First-principles data

Calculations on the As_Ga–Mg_Ga complex in zinc-blende gallium monoarsenide (in the q = -1 charge state) with DFT-r2SCAN (remark: such values missed their lab check; one k-point can split like atoms by about 0.3 eV) yield an As 3d EB(defective) − EB(pristine) in the initial-state picture for an atom 1.5 Å from the defect centre of -0.32 eV, an As 3d EB(defective) − EB(pristine) in the initial-state picture for an atom 2.0 Å from the defect centre of 0.66 eV, an initial-state As 3d BE shift vs. the perfect crystal (avg. of 2 atoms, 3.2 Å from defect center) of -0.21 eV, an initial-state As 3d BE shift vs. the perfect crystal (avg. of 2 atoms, 3.3 Å from defect center) of -0.72 eV, an initial-state As 3d core-level binding-energy shift relative to the perfect crystal (single atom 4.4 Å from the defect center, lower value of the 2 inequivalent sites at that distance) of -0.69 eV and an initial-state As 3d core-level binding energy shift relative to the pristine crystal for an atom 4.4 Å from the defect center (higher value of 2 inequivalent site types at that distance) of -0.15 eV.